Relaxed structures from a DFT study of these cases:
- MoO2Cl2 adsorbed on a full inhibitor layer of octylphosphonic acid (bound by OctPO3H2 → OctPO3H2*; 4.5 per nm²) on amorphous Al2O3 with 7.2 OH per nm²
- the reaction [C8H17O3P]H* + MoO2Cl2 → [C8H17O3P]MoO2Cl* + HCl at a full inhibitor layer of octylphosphonic acid (bound by OctPO3H2 → OctPO3H2*; 4.5 per nm²) on amorphous Al2O3 with 7.2 OH per nm²
- the reaction O-H* + MoO2Cl2 → O-MoO2Cl* + HCl at a full inhibitor layer of octylphosphonic acid (bound by OctPO3H2 → OctPO3H2*; 4.5 per nm²) on amorphous Al2O3 with 7.2 OH per nm²
- MoO2Cl2 adsorbed on a full inhibitor layer of octylphosphonic acid (bound by OctPO3H2 → OctPO3H2*; 4.5 per nm²), less one molecule per cell, on amorphous Al2O3 with 7.2 OH per nm²
- the reaction [C8H17O3P]H* + MoO2Cl2 → [C8H17O3P]MoO2Cl* + HCl at a full inhibitor layer of octylphosphonic acid (bound by OctPO3H2 → OctPO3H2*; 4.5 per nm²), less one molecule per cell, on amorphous Al2O3 with 7.2 OH per nm²
- the reaction O-H* + MoO2Cl2 → O-MoO2Cl* + HCl at a full inhibitor layer of octylphosphonic acid (bound by OctPO3H2 → OctPO3H2*; 4.5 per nm²), less one molecule per cell, on amorphous Al2O3 with 7.2 OH per nm²

They can include metastable forms and reference structures, such as a clean host or a free molecule. Learned potentials proposed many of the starting structures, and made any amorphous part.

A slab (Al36C32Cl2H90MoO75P4), relaxed in r2SCAN+rVV10 with the first 52 atoms held:
240
Lattice="10.3634 0 0 -0.0736 10.699 0 0 0 37.5" pbc="T T F"
H 0.559 4.656 6
H 9.607 0.713 6.199
H 5.632 10.403 6.731
O 0.467 5.129 6.829
O 9.748 10.666 6.761
H 9.216 6.821 7.071
O 5.081 10.394 7.52
H 5.85 3.325 7.611
H 1.074 0.032 7.696
O 8.667 6.339 7.703
O 9.895 2.857 7.856
O 7.309 9.059 7.923
O 7.394 1.112 8.008
O 5.21 2.731 8.013
O 2.407 3.369 8.13
Al 9.449 4.684 8.081
Al 1.776 5.05 8.104
O 2.843 6.349 8.106
Al 8.641 10.293 8.097
O 1.708 0.529 8.281
Al 1.059 2.227 8.485
Al 5.694 1.061 8.626
O 7.882 4.029 8.639
O 9.609 8.793 8.656
Al 8.473 2.212 8.85
Al 5.698 9.097 8.78
Al 8.071 7.672 8.858
O 3.776 9.044 9.201
Al 3.864 3.176 9.336
O 0.419 4.942 9.326
O 9.387 0.712 9.424
Al 3.141 7.388 9.432
O 4.031 1.361 9.509
O 6.329 7.542 9.528
Al 2.936 10.63 9.5
O 5.972 10.427 9.972
Al 6.879 4.149 10.114
O 0.801 2.328 10.245
O 5.134 4.168 10.174
Al 10.305 8.272 10.16
O 1.593 7.613 10.329
O 9.011 7.104 10.36
O 7.605 2.534 10.503
O 2.728 4.054 10.619
Al 0.226 0.58 10.739
O 4.096 6.629 10.674
Al 0.954 4.024 10.782
O 1.936 10.629 10.955
O 7.274 5.504 11.122
Al 5.875 6.843 11.183
O 9.971 9.604 11.252
Al 4.009 4.947 11.604
Al 5.959 10.108 11.626
Al 8.887 5.921 11.704
O 10.005 4.515 11.909
Al 8.068 1.833 12.101
Al 2.04 7.193 12.094
O 6.428 8.447 12.177
O 9.775 1.269 12.293
O 4.432 10.542 12.415
O 6.911 0.581 12.589
O 5.253 5.977 12.604
O 0.314 7.407 12.649
Al 2.622 10.354 12.642
O 4.605 3.55 12.659
O 2.531 5.617 12.731
Al 10.138 9.106 12.876
O 2.81 8.513 12.996
O 7.758 3.188 13.201
O 2.374 1.449 13.259
O 8.573 5.937 13.512
O 0.977 10.173 13.471
Al 0.599 1.2 13.707
Al 3.592 2.587 13.685
Al 6.077 3.411 13.723
Al 9.43 4.273 13.813
Al 5.372 0.275 13.936
Al 7.129 8.5 13.856
O 8.875 8.616 13.952
O 0.127 2.847 14.241
Al 5.167 6.193 14.294
Al 9.959 6.942 14.348
O 5.139 1.945 14.41
O 0.456 5.38 14.472
Al 2.213 5.452 14.626
O 6.437 9.88 14.744
O 2.864 3.751 14.798
O 6.524 7.184 14.828
Al 2.902 8.398 14.848
O 3.725 10.123 14.772
O 6.006 4.734 14.875
O 3.601 6.722 14.891
H 0.62 3.156 15.013
O 1.114 7.903 15.158
Al 7.529 5.734 15.436
O 0.137 0.668 15.455
O 8.548 4.233 15.506
H 0.221 10.429 15.617
H 9.443 0.89 15.669
H 2.736 3.376 15.732
H 3.621 10.49 15.66
O 8.172 1.241 15.822
O 9.011 6.857 15.95
H 1.082 7.636 16.088
H 8.722 7.746 16.246
Al 7.111 10.557 16.236
Al 8.268 2.844 16.508
O 2.025 5.544 16.599
O 3.011 8.781 16.719
O 5.804 0.582 17.037
O 8.025 9.291 17.061
O 2.466 3.123 17.237
H 5.977 3.662 17.178
O 6.888 5.743 17.185
H 6.115 1.998 17.266
O 6.605 2.926 17.274
P 2.618 4.583 17.62
H 9.406 6.002 17.619
H 5.221 0.174 17.688
O 9.501 2.725 17.748
O 4.205 4.812 17.696
H 4.433 5.756 17.68
H 8.618 9.825 17.672
H 7.53 8.361 18.048
H 1.599 2.096 18.093
P 3.113 8.785 18.221
O 9.039 5.839 18.518
P 7.493 6.177 18.509
H 1.072 7.652 18.503
O 9.234 0.286 18.588
O 1.098 1.427 18.646
O 4.024 7.547 18.627
H 0.867 9.411 18.596
P 9.905 1.608 18.753
O 7.261 7.672 18.798
O 3.794 10.04 18.799
C 1.488 8.572 18.934
H 0.86 4.853 19.156
C 1.95 4.934 19.237
H 2.173 5.985 19.437
H 4.586 7.787 19.409
O 5.127 1.565 19.624
H 6.804 4.207 19.565
C 6.737 5.267 19.831
H 5.672 5.519 19.763
H 8.445 2.589 20.287
H 2.136 3.037 20.26
C 9.497 2.286 20.363
H 3.572 4.028 20.362
C 2.477 4.067 20.382
H 10.079 3.201 20.517
C 1.521 8.506 20.462
Mo 4.471 0.326 20.564
H -0.02 7.033 20.83
H 2.325 7.836 20.791
H 9.754 8.69 20.785
H 1.774 9.496 20.843
O 2.928 0.791 21.042
C 0.222 8.061 21.126
Cl 5.234 8.793 21.064
H 9.079 0.413 21.323
C 7.239 5.521 21.251
H 8.255 5.124 21.361
H 7.295 6.596 21.446
C 9.659 1.318 21.53
H 0.345 1.012 21.621
C 1.998 4.621 21.721
H 0.923 4.841 21.656
H 2.482 5.59 21.908
H 6.208 3.79 22.02
H 5.296 5.285 22.129
C 6.301 4.858 22.256
Cl 5.599 0.874 22.512
C 0.388 8.157 22.639
H 8.147 2.292 22.697
H 1.722 2.744 22.725
C 9.177 1.94 22.834
C 2.231 3.698 22.907
H 1.296 7.61 22.926
H 0.576 9.205 22.906
H 3.298 3.456 22.995
H 9.777 2.831 23.064
H 9.419 6.575 23.232
H 8.672 8.165 23.232
C 9.599 7.629 23.478
C 6.736 5.03 23.703
H 8.652 0.075 23.761
H 7.728 4.581 23.842
H 6.849 6.098 23.921
C 9.217 0.982 24.013
H 0.685 4.643 24.067
H 10.252 0.66 24.191
C 1.724 4.312 24.206
H 2.298 5.222 24.426
H 5.646 3.341 24.475
H 4.764 4.855 24.541
C 5.757 4.411 24.693
C 9.9 7.756 24.968
H 7.603 1.886 25.102
H 1.219 2.461 25.176
H 0.493 7.259 25.178
H 10.048 8.814 25.218
C 8.646 1.595 25.283
C 1.789 3.372 25.4
H 9.184 2.526 25.511
H 2.825 3.049 25.558
H 8.69 6.11 25.617
H 7.87 7.656 25.671
C 8.83 7.166 25.874
C 6.169 4.598 26.147
H 7.16 4.155 26.308
H 8.099 10.441 26.27
H 6.279 5.669 26.358
C 8.71 0.673 26.491
H 0.213 4.308 26.523
H 9.753 0.383 26.673
C 1.254 3.999 26.681
H 5.078 2.921 26.934
H 1.81 4.921 26.89
H 4.192 4.43 26.966
C 5.182 3.994 27.137
C 9.17 7.289 27.352
H 7.084 1.565 27.572
H 10.111 6.782 27.579
H 9.281 8.337 27.643
H 0.783 2.142 27.692
C 8.133 1.303 27.752
H 8.652 2.249 27.948
C 1.341 3.063 27.878
H 8.394 6.847 27.981
H 2.378 2.784 28.078
C 5.592 4.209 28.587
H 0.936 3.523 28.781
H 6.571 3.767 28.787
H 5.658 5.276 28.817
H 7.628 10.158 28.806
C 8.238 0.397 28.97
H 9.28 0.147 29.18
H 4.876 3.764 29.28
H 7.821 0.868 29.862

A slab (Al36C32Cl2H90MoO75P4), relaxed in r2SCAN+rVV10 with the first 52 atoms held:
240
Lattice="10.3634 0 0 -0.0736 10.699 0 0 0 37.5" pbc="T T F"
H 0.559 4.656 6
H 9.607 0.713 6.199
H 5.632 10.403 6.731
O 0.467 5.129 6.829
O 9.748 10.666 6.761
H 9.216 6.821 7.071
O 5.081 10.394 7.52
H 5.85 3.325 7.611
H 1.074 0.032 7.696
O 8.667 6.339 7.703
O 9.895 2.857 7.856
O 7.309 9.059 7.923
O 7.394 1.112 8.008
O 5.21 2.731 8.013
O 2.407 3.369 8.13
Al 9.449 4.684 8.081
Al 1.776 5.05 8.104
O 2.843 6.349 8.106
Al 8.641 10.293 8.097
O 1.708 0.529 8.281
Al 1.059 2.227 8.485
Al 5.694 1.061 8.626
O 7.882 4.029 8.639
O 9.609 8.793 8.656
Al 8.473 2.212 8.85
Al 5.698 9.097 8.78
Al 8.071 7.672 8.858
O 3.776 9.044 9.201
Al 3.864 3.176 9.336
O 0.419 4.942 9.326
O 9.387 0.712 9.424
Al 3.141 7.388 9.432
O 4.031 1.361 9.509
O 6.329 7.542 9.528
Al 2.936 10.63 9.5
O 5.972 10.427 9.972
Al 6.879 4.149 10.114
O 0.801 2.328 10.245
O 5.134 4.168 10.174
Al 10.305 8.272 10.16
O 1.593 7.613 10.329
O 9.011 7.104 10.36
O 7.605 2.534 10.503
O 2.728 4.054 10.619
Al 0.226 0.58 10.739
O 4.096 6.629 10.674
Al 0.954 4.024 10.782
O 1.936 10.629 10.955
O 7.274 5.504 11.122
Al 5.875 6.843 11.183
O 9.971 9.604 11.252
Al 4.009 4.947 11.604
Al 5.959 10.11 11.627
Al 8.886 5.921 11.704
O 10.006 4.517 11.91
Al 8.069 1.833 12.101
Al 2.042 7.194 12.096
O 6.426 8.447 12.177
O 9.775 1.268 12.293
O 4.432 10.54 12.42
O 6.913 0.581 12.587
O 5.252 5.976 12.601
Al 2.621 10.352 12.645
O 4.606 3.549 12.657
O 2.528 5.615 12.726
O 0.317 7.411 12.653
Al 10.138 9.109 12.877
O 2.812 8.512 13.002
O 7.759 3.189 13.2
O 2.374 1.447 13.258
O 8.573 5.941 13.511
O 0.976 10.175 13.474
Al 0.598 1.202 13.707
Al 3.593 2.584 13.682
Al 6.078 3.408 13.72
Al 9.429 4.275 13.814
Al 5.368 0.27 13.942
Al 7.129 8.501 13.856
O 8.876 8.617 13.952
O 0.127 2.85 14.241
Al 5.165 6.189 14.292
Al 9.961 6.946 14.348
O 5.14 1.944 14.407
O 0.455 5.384 14.473
Al 2.211 5.445 14.622
O 6.444 9.883 14.745
O 2.862 3.748 14.791
O 6.519 7.185 14.826
O 3.727 10.119 14.781
O 6.007 4.733 14.87
O 3.598 6.708 14.886
Al 2.913 8.389 14.856
H 0.603 3.148 15.027
O 1.121 7.909 15.171
Al 7.523 5.736 15.432
O 0.123 0.672 15.453
O 8.543 4.237 15.504
H 0.201 10.433 15.618
H 9.432 0.904 15.668
H 2.716 3.363 15.721
H 3.652 10.472 15.678
O 8.161 1.256 15.826
O 9.006 6.863 15.947
H 1.09 7.626 16.096
H 8.726 7.754 16.244
Al 7.109 10.567 16.24
Al 8.239 2.859 16.515
O 2.018 5.535 16.605
O 3.085 8.733 16.727
O 5.781 0.569 17.025
O 8.039 9.315 17.069
O 2.43 3.102 17.21
H 5.929 3.654 17.179
O 6.881 5.738 17.184
H 6.09 1.993 17.258
O 6.569 2.925 17.265
P 2.613 4.555 17.607
O 4.207 4.759 17.648
H 9.406 6.02 17.575
H 5.245 0.162 17.715
H 4.447 5.701 17.667
H 8.602 9.859 17.699
O 9.455 2.764 17.771
H 7.535 8.371 18.039
H 1.544 2.071 18.073
P 3.152 8.714 18.232
H 1.08 7.636 18.413
O 9.051 5.853 18.479
P 7.504 6.183 18.495
H 0.926 9.4 18.467
O 1.035 1.406 18.621
O 4.01 7.441 18.642
O 9.123 0.353 18.65
P 9.852 1.649 18.779
O 7.259 7.678 18.781
O 3.858 9.936 18.84
C 1.49 8.548 18.868
H 0.913 4.777 19.225
C 2.004 4.872 19.254
H 2.225 5.919 19.475
H 4.519 7.641 19.47
H 6.866 4.223 19.615
O 5.253 1.382 19.681
C 6.816 5.289 19.863
H 5.751 5.548 19.887
H 2.251 2.946 20.21
H 3.71 3.908 20.184
H 9.61 8.928 20.188
C 2.625 3.967 20.324
C 9.544 2.364 20.395
H 8.485 2.65 20.397
C 1.333 8.504 20.391
H 10.125 3.288 20.481
H 9.958 7.234 20.492
Mo 4.552 0.173 20.629
H 1.988 7.74 20.823
C 10.241 8.253 20.779
H 1.651 9.464 20.806
O 3.017 0.683 21.086
H 8.503 5.232 21.206
C 7.467 5.587 21.214
Cl 5.089 8.58 21.181
H 9.212 0.525 21.445
H 7.502 6.669 21.376
H 0.511 1.096 21.522
C 9.829 1.422 21.559
C 2.322 4.478 21.727
H 1.242 4.659 21.827
H 2.798 5.459 21.868
H 6.635 3.843 22.175
C 9.954 8.485 22.259
C 6.702 4.925 22.353
H 5.669 5.299 22.356
H 8.867 8.533 22.404
H -0.027 9.472 22.54
Cl 5.725 0.686 22.556
H 2.267 2.563 22.702
H 3.846 3.318 22.721
C 2.774 3.527 22.828
C 9.539 2.075 22.904
H 8.492 2.403 22.929
H 10.151 2.981 23.008
H 10.124 6.456 22.971
H 1.25 7.376 23.104
C 0.162 7.448 23.219
H 8.373 4.822 23.703
C 7.338 5.188 23.709
H 7.398 6.272 23.874
H 9.178 0.254 23.986
H 0.482 0.799 24.037
C 9.805 1.148 24.081
C 2.49 4.075 24.218
H 1.426 4.338 24.289
H 3.036 5.018 24.357
H 6.546 3.453 24.703
C 10.194 7.784 24.67
H 9.107 7.911 24.77
C 6.586 4.539 24.862
H 5.543 4.883 24.856
H 0.269 8.758 24.921
H 2.291 2.174 25.203
H 3.906 2.852 25.288
C 2.842 3.114 25.344
C 9.549 1.798 25.433
H 10.217 5.775 25.425
H 8.499 2.112 25.491
H 10.147 2.716 25.515
H 1.387 6.607 25.571
C 0.305 6.743 25.673
H 8.26 4.519 26.215
C 7.209 4.838 26.218
H 7.223 5.924 26.376
H 0.558 0.572 26.544
H 9.208 10.656 26.514
C 9.869 0.88 26.604
C 2.528 3.677 26.725
H 1.465 3.946 26.769
H 3.078 4.616 26.864
C -0.033 7.112 27.111
H 6.496 3.082 27.225
H 9.251 7.223 27.243
C 6.487 4.168 27.378
H 5.432 4.465 27.365
H 0.433 8.06 27.392
H 2.305 1.776 27.738
H 3.926 2.458 27.846
H 0.31 6.349 27.814
C 2.863 2.709 27.85
C 9.605 1.516 27.962
H 8.55 1.805 28.022
H 10.18 2.446 28.042
C 7.102 4.507 28.728
H 2.621 3.125 28.83
H 8.154 4.213 28.762
H 7.056 5.582 28.918
H 0.647 0.321 29.101
C 9.952 0.594 29.122
H 9.3 10.367 29.071
H 6.586 4.001 29.546
H 9.749 1.063 30.086

A slab (Al36C32H90O73P4), relaxed in r2SCAN+rVV10 with the first 52 atoms held:
235
Lattice="10.3634 0 0 -0.0736 10.699 0 0 0 37.5" pbc="T T F"
H 0.559 4.656 6
H 9.607 0.713 6.199
H 5.632 10.403 6.731
O 0.467 5.129 6.829
O 9.748 10.666 6.761
H 9.216 6.821 7.071
O 5.081 10.394 7.52
H 5.85 3.325 7.611
H 1.074 0.032 7.696
O 8.667 6.339 7.703
O 9.895 2.857 7.856
O 7.309 9.059 7.923
O 7.394 1.112 8.008
O 5.21 2.731 8.013
O 2.407 3.369 8.13
Al 9.449 4.684 8.081
Al 1.776 5.05 8.104
O 2.843 6.349 8.106
Al 8.641 10.293 8.097
O 1.708 0.529 8.281
Al 1.059 2.227 8.485
Al 5.694 1.061 8.626
O 7.882 4.029 8.639
O 9.609 8.793 8.656
Al 8.473 2.212 8.85
Al 5.698 9.097 8.78
Al 8.071 7.672 8.858
O 3.776 9.044 9.201
Al 3.864 3.176 9.336
O 0.419 4.942 9.326
O 9.387 0.712 9.424
Al 3.141 7.388 9.432
O 4.031 1.361 9.509
O 6.329 7.542 9.528
Al 2.936 10.63 9.5
O 5.972 10.427 9.972
Al 6.879 4.149 10.114
O 0.801 2.328 10.245
O 5.134 4.168 10.174
Al 10.305 8.272 10.16
O 1.593 7.613 10.329
O 9.011 7.104 10.36
O 7.605 2.534 10.503
O 2.728 4.054 10.619
Al 0.226 0.58 10.739
O 4.096 6.629 10.674
Al 0.954 4.024 10.782
O 1.936 10.629 10.955
O 7.274 5.504 11.122
Al 5.875 6.843 11.183
O 9.971 9.604 11.252
Al 4.009 4.947 11.604
Al 5.962 10.112 11.626
Al 8.889 5.921 11.698
O 9.996 4.51 11.898
Al 8.07 1.837 12.104
Al 2.034 7.187 12.087
O 6.425 8.458 12.191
O 9.775 1.266 12.294
O 4.436 10.543 12.415
O 6.914 0.578 12.601
O 5.258 5.981 12.605
O 0.304 7.412 12.631
Al 2.625 10.354 12.637
O 4.61 3.558 12.681
O 2.523 5.609 12.719
Al 10.139 9.113 12.879
O 2.807 8.514 12.978
O 7.759 3.189 13.207
O 2.392 1.453 13.255
O 8.573 5.953 13.497
O 0.978 10.184 13.472
Al 0.62 1.216 13.696
Al 3.599 2.592 13.708
Al 6.086 3.419 13.747
Al 9.416 4.274 13.811
Al 5.369 0.276 13.935
Al 7.129 8.515 13.866
O 8.871 8.645 13.962
O 0.13 2.853 14.22
Al 5.177 6.193 14.298
Al 9.968 6.926 14.323
O 5.149 1.943 14.428
O 0.454 5.365 14.445
Al 2.207 5.447 14.628
O 2.859 3.743 14.83
O 6.523 7.204 14.844
Al 2.896 8.372 14.822
O 6.46 9.917 14.793
O 3.747 10.117 14.77
O 6.02 4.747 14.891
O 3.598 6.7 14.861
H 0.647 3.185 14.965
O 1.095 7.876 15.097
O 0.264 0.718 15.493
O 8.566 4.264 15.505
Al 7.525 5.744 15.478
H 9.596 0.951 15.714
H 0.346 10.478 15.652
H 3.592 10.469 15.658
O 8.285 1.312 15.841
H 2.788 3.408 15.785
O 9.027 6.878 15.937
H 1.087 7.653 16.04
H 8.76 7.779 16.177
Al 7.177 10.687 16.199
Al 8.308 2.916 16.574
O 1.978 5.558 16.579
O 2.912 8.669 16.632
O 5.939 0.679 17.152
O 6.936 5.786 17.219
O 8.111 9.513 17.186
O 2.584 3.21 17.324
H 6.116 1.696 17.364
O 6.772 2.971 17.447
H 6.197 3.741 17.356
H 5.165 0.216 17.674
O 9.656 2.769 17.717
P 2.612 4.691 17.655
H 9.349 6.37 17.686
O 4.153 5.058 17.808
H 7.608 8.857 17.813
H 8.72 10.135 17.821
H 4.28 6.029 17.874
P 3.339 8.941 18.067
H 1.763 2.2 18.168
O 4.029 10.245 18.301
P 7.398 6.423 18.523
O 4.278 7.725 18.518
O 9.424 0.343 18.621
O 8.986 6.339 18.601
H 5.252 7.937 18.614
O 6.922 7.861 18.674
H 1.213 9.641 18.735
O 1.24 1.56 18.754
P 10.048 1.703 18.761
H 1.333 7.889 18.753
C 1.852 8.808 19.047
H 0.779 4.904 19.146
C 1.859 5.047 19.243
H 2.018 6.116 19.414
H 6.986 4.393 19.634
C 6.799 5.442 19.885
H 5.71 5.569 19.873
C 9.548 2.386 20.344
H 8.467 2.551 20.262
H 2.153 3.205 20.339
H 10.009 3.374 20.444
C 2.433 4.258 20.423
H 3.528 4.287 20.392
C 2.079 8.851 20.555
H 2.876 8.149 20.831
H 2.438 9.848 20.831
H 0.005 9.176 21.039
H 0.492 7.495 21.07
H 8.409 5.497 21.322
C 7.358 5.801 21.261
C 0.82 8.508 21.34
H 9.378 0.539 21.43
H 7.34 6.886 21.406
H 0.571 1.329 21.617
C 9.856 1.516 21.556
H 0.855 4.926 21.732
C 1.949 4.826 21.754
H 2.334 5.847 21.872
H 6.508 4.044 22.172
H 5.511 5.479 22.3
C 6.549 5.125 22.362
C 9.367 2.162 22.846
H 8.289 2.354 22.763
C 1.044 8.589 22.843
H 1.914 2.986 22.87
H 9.84 3.146 22.961
H 3.434 3.852 22.978
C 2.346 3.991 22.964
H 1.95 8.025 23.101
H 1.249 9.63 23.124
H 10.058 7.011 23.393
H 9.332 8.606 23.423
C 10.249 8.056 23.672
C 7.078 5.374 23.766
H 8.088 4.953 23.859
H 7.183 6.453 23.931
H 9.162 0.344 23.978
C 9.632 1.329 24.089
H 0.347 1.14 24.18
H 0.818 4.83 24.227
C 1.895 4.617 24.277
H 2.383 5.594 24.398
H 6.072 3.701 24.673
H 5.169 5.201 24.736
C 6.178 4.781 24.842
C 0.145 8.139 25.17
H 8.048 2.192 25.259
C 9.124 1.995 25.359
H 1.67 2.789 25.389
H 1.084 7.62 25.401
H 9.6 2.979 25.466
C 2.174 3.757 25.502
H 0.299 9.188 25.457
H 3.247 3.535 25.559
H 9.241 6.497 25.712
H 8.449 8.055 25.781
C 9.39 7.54 26.011
C 6.671 5.024 26.262
H 7.675 4.598 26.381
H 6.779 6.102 26.429
H 8.884 0.2 26.522
C 9.369 1.18 26.621
H 0.08 0.975 26.72
H 0.653 4.652 26.728
C 1.72 4.41 26.802
H 2.236 5.371 26.92
H 5.651 3.361 27.164
H 4.743 4.858 27.19
C 5.748 4.442 27.324
C 9.664 7.611 27.507
H 7.791 2.059 27.781
H 0.224 7.082 27.758
H 9.779 8.646 27.836
C 8.866 1.869 27.882
H 1.444 2.583 27.933
H 9.341 2.854 27.964
C 1.966 3.538 28.025
H 3.031 3.32 28.143
H 8.855 7.161 28.087
C 6.23 4.714 28.742
H 1.619 4.02 28.941
H 7.229 4.3 28.902
H 6.284 5.788 28.935
H 8.636 0.09 29.098
C 9.13 1.063 29.145
H 10.2 0.882 29.276
H 5.564 4.275 29.487
H 8.768 1.578 30.037

A slab (Al36C32ClH89MoO75P4), relaxed in r2SCAN+rVV10 with the first 52 atoms held:
238
Lattice="10.3634 0 0 -0.0736 10.699 0 0 0 37.5" pbc="T T F"
H 0.559 4.656 6
H 9.607 0.713 6.199
H 5.632 10.403 6.731
O 0.467 5.129 6.829
O 9.748 10.666 6.761
H 9.216 6.821 7.071
O 5.081 10.394 7.52
H 5.85 3.325 7.611
H 1.074 0.032 7.696
O 8.667 6.339 7.703
O 9.895 2.857 7.856
O 7.309 9.059 7.923
O 7.394 1.112 8.008
O 5.21 2.731 8.013
O 2.407 3.369 8.13
Al 9.449 4.684 8.081
Al 1.776 5.05 8.104
O 2.843 6.349 8.106
Al 8.641 10.293 8.097
O 1.708 0.529 8.281
Al 1.059 2.227 8.485
Al 5.694 1.061 8.626
O 7.882 4.029 8.639
O 9.609 8.793 8.656
Al 8.473 2.212 8.85
Al 5.698 9.097 8.78
Al 8.071 7.672 8.858
O 3.776 9.044 9.201
Al 3.864 3.176 9.336
O 0.419 4.942 9.326
O 9.387 0.712 9.424
Al 3.141 7.388 9.432
O 4.031 1.361 9.509
O 6.329 7.542 9.528
Al 2.936 10.63 9.5
O 5.972 10.427 9.972
Al 6.879 4.149 10.114
O 0.801 2.328 10.245
O 5.134 4.168 10.174
Al 10.305 8.272 10.16
O 1.593 7.613 10.329
O 9.011 7.104 10.36
O 7.605 2.534 10.503
O 2.728 4.054 10.619
Al 0.226 0.58 10.739
O 4.096 6.629 10.674
Al 0.954 4.024 10.782
O 1.936 10.629 10.955
O 7.274 5.504 11.122
Al 5.875 6.843 11.183
O 9.971 9.604 11.252
Al 4.009 4.947 11.604
Al 5.969 10.11 11.631
Al 8.887 5.93 11.694
O 9.977 4.503 11.878
Al 8.073 1.822 12.101
Al 2.017 7.187 12.068
O 6.427 8.464 12.228
O 9.776 1.256 12.298
O 4.451 10.555 12.415
O 6.931 0.559 12.617
O 5.256 5.979 12.6
O 0.273 7.396 12.581
Al 2.643 10.359 12.65
O 4.594 3.563 12.697
O 2.526 5.624 12.724
O 2.803 8.499 12.947
Al 10.145 9.11 12.881
O 7.752 3.176 13.203
O 2.392 1.462 13.271
O 8.536 5.936 13.491
O 0.988 10.177 13.471
Al 0.621 1.2 13.714
Al 3.591 2.599 13.743
Al 6.08 3.407 13.748
Al 9.401 4.251 13.771
Al 7.14 8.55 13.92
Al 5.381 0.26 13.96
O 8.887 8.602 13.971
O 0.139 2.854 14.188
Al 5.2 6.205 14.283
Al 9.928 6.932 14.278
O 5.143 1.937 14.433
O 0.424 5.355 14.361
Al 2.163 5.468 14.582
O 3.71 10.089 14.727
Al 2.854 8.391 14.789
H 0.683 3.203 14.905
O 2.873 3.782 14.872
O 6.02 4.746 14.888
O 3.624 6.718 14.894
O 6.549 7.198 14.854
O 6.496 9.952 14.872
O 1.075 7.845 14.996
Al 7.548 5.732 15.446
O 0.284 0.757 15.506
O 8.582 4.231 15.483
H 3.508 10.555 15.588
H 9.586 0.937 15.785
H 0.475 10.58 15.803
H 3.005 3.605 15.853
O 8.341 1.274 15.983
O 9.12 6.736 15.966
H 1.022 7.752 15.958
H 9.685 6.022 16.311
Al 7.206 0 16.366
O 1.797 5.625 16.469
Al 8.409 2.914 16.605
H 4.019 6.559 16.722
O 2.703 8.571 16.659
O 5.909 0.923 17.127
O 3.531 0.198 17.185
H 4.922 0.721 17.21
H 6.32 3.878 17.176
O 6.922 5.792 17.198
H 6.172 1.947 17.298
O 6.848 3.105 17.403
O 3.086 3.715 17.491
O 5.03 9.005 17.509
P 2.703 5.18 17.608
O 4.019 6.067 17.571
P 3.509 9.451 17.618
O 7.893 9.725 17.641
H 8.885 7.213 17.746
O 9.754 2.954 17.775
H 5.319 8.218 18.028
H 2.164 2.682 18.072
O 1.616 1.945 18.516
O 9.958 0.551 18.634
P 7.218 6.23 18.609
O 8.635 6.931 18.659
P 0.092 1.982 18.751
O 6.147 7.225 19.117
C 1.963 5.55 19.187
H 1.619 6.589 19.153
H 1.07 4.927 19.289
C 3.021 9.231 19.315
H 1.935 9.334 19.401
Mo 8.156 10.231 19.385
H 7.965 4.145 19.451
H 6.25 4.394 19.612
H 3.286 8.204 19.595
O 7.564 1.04 19.733
H 6.55 8.096 19.688
C 7.221 4.88 19.764
H 4.759 10.447 19.797
H 3.296 0.497 20.177
H 3.836 5.937 20.187
O 6.971 9.187 20.161
C 3.762 10.245 20.204
H 3.271 4.283 20.343
C 2.937 5.328 20.345
C 10.191 2.602 20.421
H 10.174 3.696 20.392
H 9.188 2.287 20.717
Cl 9.785 9.454 20.899
C 7.388 5.266 21.235
H 1.056 1.039 21.272
H 1.818 2.617 21.255
C 0.865 2.105 21.43
H 8.42 5.582 21.426
H 6.75 6.123 21.48
H 4.5 8.809 21.604
C 3.939 9.752 21.633
C 2.325 5.665 21.697
H 1.992 6.711 21.7
H 7.6 3.205 21.826
H 1.423 5.058 21.849
H 5.592 0.481 21.937
H 5.969 3.818 21.937
C 7.017 4.084 22.125
H 2.963 9.52 22.078
C 4.756 0.059 22.509
H 4.086 0.895 22.738
H 4.168 6.078 22.731
H 6.41 8.67 22.738
H 3.673 4.396 22.785
C 3.293 5.425 22.846
C 0.415 2.316 22.871
H 9.867 1.731 23.049
H 0.139 3.368 23.026
H 7.297 10.084 23.232
C 7.215 4.333 23.611
C 6.528 9.376 23.568
H 1.785 0.875 23.676
H 2.385 2.522 23.705
H 8.345 7.3 23.677
H 8.264 4.592 23.805
C 5.227 10.139 23.798
C 1.486 1.912 23.873
H 6.625 5.204 23.925
H 7.391 2.246 24.105
C 2.667 5.641 24.216
H 4.473 9.467 24.229
H 5.77 2.886 24.279
H 1.773 5.01 24.303
H 2.317 6.677 24.303
H 9.151 8.725 24.316
H 5.476 0.221 24.546
C 6.828 3.123 24.453
C 8.392 7.971 24.539
C 7.038 8.624 24.789
H 6.304 7.862 25.077
H 3.991 4.293 25.238
C 1.062 2.041 25.329
H 4.498 5.97 25.303
C 3.616 5.318 25.361
H 8.731 7.39 25.399
H 0.171 1.425 25.506
H 0.761 3.077 25.535
H 7.109 9.311 25.641
C 7.069 3.317 25.943
H 2.47 0.598 26.072
H 3.054 2.249 26.115
H 8.134 3.524 26.113
C 2.165 1.628 26.295
H 6.527 4.206 26.289
H 7.169 1.221 26.406
H 5.581 1.924 26.625
C 2.975 5.452 26.735
C 6.651 2.113 26.778
H 2.074 4.829 26.768
H 2.636 6.484 26.88
H 4.242 4.014 27.739
C 1.773 1.729 27.763
H 0.859 1.148 27.931
C 3.916 5.05 27.861
H 4.811 5.677 27.868
H 1.52 2.769 27.999
C 6.937 2.292 28.263
H 8.006 2.434 28.439
H 3.113 0.193 28.501
H 3.788 1.819 28.564
C 2.871 1.24 28.698
H 6.42 3.17 28.658
H 6.615 1.426 28.843
H 3.44 5.136 28.84
H 2.578 1.324 29.746
